| Compound | Functional | Remark | Result |
|---|---|---|---|
| cyclo[CH$_{2}$CHCHCH$_{2}$CHCHCHCH] adsorbed on an Al/Cu-terminated θ-CuAl$_{2}$(101) slab | rev-vdW-DF2 | the surface itself rearranges | smallest bond length between C of the adsorbate and Al of the surface 2.09 angstrom; smallest bond length between C of the adsorbate and Cu of the surface 2.27 angstrom; maximum C-C bond length within the adsorbate 1.53 angstrom |
| C$_{2}$H$_{5}$ adsorbate on D0₂₃-type ZrAl$_{3}$(110), Al termination | rev-vdW-DF2 | - | smallest bond length between C of the adsorbate and Al of the surface 2.02 angstrom; longest carbon-hydrogen bond length in the adsorbate 1.11 angstrom; internal C-C bond length of the adsorbate 1.53 angstrom |
| CH$_{3}$CH(CH$_{3}$)NCHCHNC(CH$_{2}$)CH$_{3}$ adsorbate on NiAl(100), Al-terminated | rev-vdW-DF2 | - | smallest bond length between C of the adsorbate and Al of the surface 2.02 angstrom; smallest bond length between N of the adsorbate and Al of the surface 1.96 angstrom; maximum C-C bond length within the adsorbate 1.54 angstrom; longest carbon-nitrogen bond length in the adsorbate 1.54 angstrom |
| CH3N(CH3)CH2C(CH3)O adsorbed on Al-terminated Ni2Al3(10-11) | rev-vdW-DF2 | - | smallest bond length between C of the adsorbate and Al of the surface 2.07 angstrom; smallest bond length between O of the adsorbate and Al of the surface 1.79 angstrom; smallest bond length between N of the adsorbate and Al of the surface 2.15 angstrom; internal C-C bond length of the adsorbate 1.53 angstrom; C–O bond length in the adsorbate 1.44 angstrom; longest carbon-nitrogen bond length in the adsorbate 1.51 angstrom |